Computed values

Task: estimate the DFT (PBEsol) result for BaMg2Au2 (space group #139).
Answer: elastic constant C33 73.44 GPa, elastic constant C44 22.21 GPa, Drude plasma energy (mean over directions) 4.836 eV, Drude plasma energy (in the basal plane) 4.878 eV, Drude plasma energy (along c) 4.750 eV and resistivity times mean free path, ρλ (mean over directions) 15.34 10⁻¹⁶ Ω m²

Q: What does CHGNet 0.3.0 (machine-learned potential) give for HfTaPt10 (space group #12) (-1% (001) biaxial strain) (remark: without LO-TO splitting)?
A: The highest zone-center phonon frequency is 149 cm-1.

Q: What does r2SCAN meta-GGA give for Cu4TiTe4 (space group I-42m) (at 8 GPa)?
A: The volume is 21 Å³/atom.

Q: What does SCAN give for Zr4SiGe3Te2Se2 (space group #42)?
A: The calculated band gap is 0.0 eV.

Task: estimate the PBEsol0 result for rhombohedral double perovskite Ba2BiSbO6.
Answer: calculated smallest direct gap 4.494 eV

Q: What does DFT-LDA give for SrHe2TiF6 (space group Fm-3m)?
A: The volume is 15 Å³/atom.

Q: What does SevenNet-l3i5 (machine-learned potential) give for FeNbVO6 (space group P1) (remark: doubtful: it relaxed to a cell whose proportions differ from the given one's by over 8%)?
A: The shear modulus (Hill average) is 43.21 GPa, the Young's modulus (Hill average) is 111.5 GPa, the Poisson's ratio (Hill average) is 0.290, the longitudinal speed of sound in a polycrystal is 5.773 km/s, the transverse speed of sound in a polycrystal is 3.137 km/s and the elastic Debye temperature is 449.9 K.

Q: What does r2SCAN meta-GGA give for AuMg4 (space group #139)?
A: The lattice constant a is 3.352 Å, the lattice constant c is 18.20 Å, the density is 4.777 g/cm³ and the mean distance to the nearest neighbour is 2.927 Å.